Computed values

1. Pt2Ge in #62: GGA-PBE density of states within about 0.4 eV of the Fermi level 0.237 states/eV per atom
2. Cs2Cu2TiSe4 in #132: r²SCAN computed band gap 1.5 eV
3. NaFeSn3O8 in #8: PBE+U energy of formation -2.0 eV/atom
4. YAg2 in I4/mmm: MACE-MPA-0 (machine-learned potential) volume 22 Å³/atom
5. IrNi3Si2 in #164: r²SCAN (remark: doubtful: it includes the strain energy of another functional's geometry) energy of formation -0.5 eV/atom
6. In5AlAs6 in #156, -2.25% biaxial strain in the (0001) plane: LDA mean in-plane stress, positive in tension -3.062 GPa
7. Cd6SeSTe4 in P3, -2.4% uniaxial strain along [1-100]: GGA-PBE hole mass (harmonic mean over directions) 0.149 m_e
8. Rb2LiCo3F12 in #12: PBE+U lattice constant a 12.26 Å, lattice constant b 7.380 Å, lattice constant c 7.160 Å, β of the conventional cell 123.0 °
9. TaNbMo2 in #10: revPBE density of states within about 0.2 eV of the Fermi level 0.654 states/eV per atom, mean Fermi velocity 6.228 10⁵ m/s
10. MoMn2Si in #225: GGA-PBEsol elastic constant C44 128.3 GPa, Poisson's ratio (Hill average) 0.305, longitudinal speed of sound in a polycrystal 7.411 km/s, transverse speed of sound in a polycrystal 3.925 km/s, elastic Debye temperature 575.1 K
11. WIn2B2 in Imm2, +3.38% shear strain between [100] and [010]: rSCAN density of states within about 0.2 eV of the Fermi level 0.316 states/eV per atom
12. LiLaBi2O7 in #119, +5.4% shear strain between [100] and [001]: PET-MAD-S 1.6 (machine-learned potential) energy relative to the unstrained cell 3.595 meV/atom, shear stress 1.401 GPa
13. Ba2BiNbO6 in #123: GGA-PBE (remark: doubtful: it includes the strain energy of another functional's geometry) energy of formation -2.3 eV/atom
14. InGa5N6 in #157, +1% biaxial strain in the (10-10) plane: GGA-PBEsol hole mass (harmonic mean over directions) 0.345 m_e, energy relative to the unstrained cell 2.506 meV/atom, mean in-plane stress, positive in tension 3.470 GPa
15. Ca2CoAg in #123: GGA-PBEsol volume 21 Å³/atom
16. Ge7Sn in P3m1: GFN1-xTB (tight binding) elastic constant C44 23.88 GPa